Simulation summary

HISS gives silicon dangling bond with two N neighbors and one O neighbor, near the interface between Si(001) and Si4O5N2 (4.1 Å into the amorphous Si4O5N2 from interface 1, total charge 0, reaction: Si-H + HF → Si-F + H2) (remark: one path at one site in one model; an end point may not be fully relaxed; more than one step, with one saddle converged; the path dips below its end; the products have a lower arrangement; not checked against measurements) a back-reaction barrier, E_b,rev of 2.01 eV.

RPBE ΔSCF on r2SCAN+rVV10 geometries predicts that a C atom (bonded to 2 N, and to 3 W of the surface) of intact adsorbed 1,3-dimethylimidazol-2-ylidene on pristine W(110) (surface coverage 0.88 nm⁻²) (remark: not checked against measurements) has a core-level C 1s binding-energy shift (relative to C bonded to 2 N in gaseous IMe, after adding the adsorbate-free surface's work function) of -0.31 eV.

ωB97X-D3(BJ) predicts that gaseous SnF2Cl⁺ (singlet, cation of: chlorodifluorotin) has a stockholder (Hirshfeld) charge on Sn of 1.20 e, a Hirshfeld charge on each F atom of -0.16 e and a stockholder (Hirshfeld) charge on Cl of 0.12 e.

r2SCAN+rVV10//rev-vdW-DF2 gives the reaction H2* + I* → HI* + H* on Al-terminated θ-CuAl2(001) (remark: the same calculation in rev-vdW-DF2 missed its lab check; only an estimate, as no saddle converged) an E_act vs. separately adsorbed reactants of 1.56 eV.

ωB97X-D3(BJ) gives gaseous MoMeF4⁻ (triplet, anion of: tetrafluoro(methyl)molybdenum) a stockholder (Hirshfeld) charge on Mo of 0.68 e, a Hirshfeld charge of the methyl ligand of -0.24 e, a Hirshfeld charge on each F atom of -0.36 e, an unpaired spin population on molybdenum from Hirshfeld analysis of 1.69, a sum of Hirshfeld atomic spin populations over the methyl ligand of 0.06 and a Hirshfeld spin population on each F atom of 0.06.

r2SCAN molecular dynamics gives one impact of a neutral 4 eV Xe atom on bare Pt(111) surface (polar angle of incidence 45°, impact parameters of 0.97 Å and 1.34 Å with respect to two first-layer Pt atoms, surface temperature 0 K, depth counted downward from the top host atom) (remark: one trajectory, not a mean) a kinetic energy (KE) of the substrate atoms at a simulation time of 1.3 fs of 0.00 eV, a kinetic energy (KE) of the substrate atoms at a simulation time of 27.2 fs of 0.00 eV, a kinetic energy (KE) of the substrate atoms at a simulation time of 53.6 fs of 0.00 eV, a kinetic energy (KE) of the substrate atoms at a simulation time of 80.1 fs of 0.00 eV, a kinetic energy (KE) of the substrate atoms at a simulation time of 107.2 fs of 0.02 eV and a kinetic energy (KE) of the substrate atoms at a simulation time of 136.8 fs of 0.18 eV.

optB88-vdW//rev-vdW-DF2 predicts that H2O* → OH* + H* on ethylbenzene-precovered Ru(0001) (1.3 molecules/nm²) (1.59 nm² cell, PhEt: ethylbenzene) (remark: not checked against measurements) has a reaction energy relative to isolated adsorbed species, without coadsorbate interactions of -0.47 eV.

ωB97M-V//PBE0-D3(BJ) predicts that the gas-phase reaction SeH(NEtMe) → SeH(NHMe) + C2H4 (remark: not checked against measurements) has a ΔH^‡(298 K), single step of 281.2 kJ/mol, a one-step activation free energy at 298 K and 1 bar of 281 kJ/mol, a one-step activation free energy at 500 K and 1 bar of 281 kJ/mol and a one-step activation free energy at 700 K and 1 bar of 280 kJ/mol.

PBEsol (partly with r2SCAN force constants) + T-matrix and Boltzmann transport gives As on the Hf site in monoclinic HfO2 (net charge -1 per defect, number density 1 x 10^20/cm^3, scattering by free charge carriers excluded) (remark: the same calculation in r2SCAN missed its lab check on dopants that give free carriers; the defect's scattering is probably a little low; the host's anharmonic force constants fit less well than usual) a mode-averaged phonon-defect scattering rate at ν = 1.5 THz of 1.3 ns⁻¹, a mode-averaged phonon-defect scattering rate at ν = 2 THz of 4.5 ns⁻¹, a mode-averaged phonon-defect scattering rate at ν = 3 THz of 22 ns⁻¹, a mode-averaged phonon-defect scattering rate at ν = 4 THz of 48 ns⁻¹, a mode-averaged phonon-defect scattering rate at ν = 6 THz of 52 ns⁻¹ and a mode-averaged phonon-defect scattering rate at ν = 8 THz of 88 ns⁻¹.

DFT-r2SCAN gives an O atom (bonded to 3 In and 1 Ga; to 1 In, 1 Ga and 1 Zn without the defect; 3.68 Å from the defect) at interstitial H (charge -1; as a hydroxyl; nearest metals Zn at 2.6 Å, In at 2.7 Å, In at 2.7 Å, Ga at 3.0 Å and Ga at 3.3 Å) in low-density a-InGaZnO4 (ρ = 5.24 g/cm³) (remark: not checked against measurements; a learned potential made the glass; metals trap two of the electrons, and in HSE06 such forms are almost never as stable as charge +1; includes a lasting rearrangement of the glass; without the cell's charged background, about 0.2 eV higher per unit of positive charge; with the core hole its sign may differ) an initial-state ΔBE(O 1s) vs. the O mean in the defect-free film of -0.04 eV and an initial-state contribution to the O 1s binding energy shift, referenced to the same atom with no defect present of 0.37 eV.

RPBE predicts that C segregated to the coincidence interface between Mo(110) and body-centered cubic Ta(110) (one impurity atom per 0.63 nm², near-coincidence match of 9:8 surface cells, in-plane rotation 19.5°, misfit accommodated by straining the tantalum 1.1% and 1.1%) (remark: the same calculation in r2SCAN missed its lab check; an idealized interface, with no sites tried inside the Ta; an atom of the conductor has entered the other material) has a Rice-Wang change in work of separation per solute atom, solute on the Ta fracture surface (negative if embrittling) of -1.40 eV.

rev-vdW-DF2//r2SCAN+rVV10 gives the reaction Si2H6 → SiH2(SiH3)* + H* (opening one of the surface's Si-O bonds) on dried a-SiO2 with strained, exposed Si sites and 1.4 free OH/nm² (1.45 nm² supercell) (remark: r2SCAN+rVV10 missed its lab check on barriers; one patch of a glass that a learned potential made; the slab has a lower form) a transition-state energy relative to the separated reactants of -0.07 eV.

r2SCAN on HSE06 geometries gives Fe at an interstitial site in alpha-GaN (charge +3, spin 5/2, about C3v symmetry, nucleus: Ga with 4 N at 1.93 to 2.02 Å, 4.21 Å from the atom with the most spin, mean of 3 alike) a ⁶⁹Ga quadrupole coupling constant of 22.2 MHz and a Voronoi spin population of the atom of 0.006 electrons.

DFT-PBEsol predicts that F on the P site in zinc-blende InP [F-43m] (net charge +2, off-centre F in the optimised geometry) (remark: rough, as an atom is too loosely held to be harmonic) has a F–In stretching force constant for the 2 nearest In atoms among the neighbors of F and of its initial site of 2.6 eV/Å² and a k_stretch(F–In) for the 3rd–4th closest In to F among those adjacent to it or to its initial site of -0.5 eV/Å².

DFT-PBEsol gives the 8-formula-unit cell of brookite TiO2 with 7 Sn substituted for Ti (1 SQS cell, stress = 0) (remark: the same calculation in r2SCAN+rVV10 missed its lab check; these methods wrongly put other TiO2 phases below rutile; the brookite cell's phonons weren't tested) a ΔE vs. rutile of 133.2 meV per formula unit.

B3LYP-D4/C-PCM with no outer waters predicts that aqueous [MoCl4(H2O)2] (distorted octahedral, triplet) has a distance from the most positive H to its bonded O atom of 0.973 Å, a zero-point energy correction of 143.1 kJ/mol and a CN of Mo of 6.